Computed values

| Crystal | Space group | System | Theory | Remark | Result | observed |
|---|---|---|---|---|---|---|
| Ni2CoSi6(100) surface | Immm | 3.8 Å film | r2SCAN | doubtful: it includes the strain energy of another functional's geometry | surface energy per unit area 1.57 J m-2 | - |
| ordered ZnS0.5Se0.5 | R3m | neutral Se vacancy defect (Vac_Se), 28-atom cell, from the pure elements | RPBE | doubtful: it includes the strain energy of another functional's geometry | formation energy 2.11 eV | - |
| Li3Sb | Fm-3m | neutral Li vacancy (next to 4 Li and 4 Sb), 32-atom cell | PBE | doubtful: the moment doesn't fit the electron count, so bands are partly filled on this k-mesh | total spin magnetic moment of the cell 0.777 μ_B; highest spin moment of any atom 0.044 μ_B | - |
| Ti2ZrHfO8 | I-4 | - | r2SCAN | - | heat of formation -3.54 eV per atom | - |
| Al2NiAg | P2/m | - | r2SCAN | doubtful: it includes the strain energy of another functional's geometry | formation energy referenced to the R-3m phases of AlAg and AlNi 76.77 meV atom⁻¹ | - |
| TiSiN2O | P21 | Sc-for-Ti substitution (Sc_Ti), 25% Sc | r2SCAN | - | lattice parameter a 5.667 Å; lattice constant b 5.031 Å; lattice parameter c 5.739 Å; average distance from the impurity site to the 4 nearest atoms 2.050 Å; change in average atomic volume 2.604 % | - |
| face-centered cubic Zr(001) surface | - | 11.2 Å film | WC | doubtful: it includes the strain energy of another functional's geometry | surface energy per unit area 1.56 J m-2 | Zr (α (hcp), P63/mmc): mean surface energy 1.9 J/m² |
| Bi2Te2Se | - | neutral Bi-on-Te antisite in a sheet, under -1% of biaxial strain in its plane, 35-atom cell | PBEsol | - | calculated largest E_g near the Fermi energy 0.766 eV; calculated electronic gap between occupied and empty levels 0.000 eV | - |
| InBi | F-43m | (110) surface, 14.5 Å film | PBE | doubtful | electronic density of states near the Fermi level (within about 0.2 eV) 0.054 states/eV per atom | - |
| AuLa(010) surface | Cmcm | 11.4 Å film | vdW-DF | - | electronic density of states near the Fermi level (within about 0.2 eV) 1.120 states/eV per atom | - |
| InSc2YN4(100) surface | I-4m2 | 9.2 Å film | PET-OMAD-S (machine-learned potential) | - | surface energy per unit area 1.02 J m-2 | - |
| Ta2Nb3N5 | P-6m2 | neutral Nb vacancy (site 1 of 2), 40-atom cell | PBEsol | - | electronic density of states near the Fermi level (within about 0.4 eV) 0.231 states/eV per atom | - |
| BiMgK(100) surface | P4/nmm | 4.9 Å film | r2SCAN | - | average nearest-neighbour interatomic distance 3.052 Å; distance between the top and bottom atomic planes of the slab 3.062 Å; minimum distance between any two atoms 2.850 Å | - |
| Li2Mg3As2S | P4/mmm | Sb substituting for As, 1 in 8 | PBE | - | electronic density of states near the Fermi level (within about 0.4 eV) 0.168 states/eV per atom | - |
| Sb2Te3(100) surface | Immm | 6.5 Å film | r2SCAN | - | WF 4.77 eV | Sb2Te3 (R-3m): work function 4.45 eV (bulk material value) |
| alpha-Ga2O3 | - | - | PBE0@PBE | - | calculated band gap 5.13 eV | band gap 5.1 eV (α, corundum) |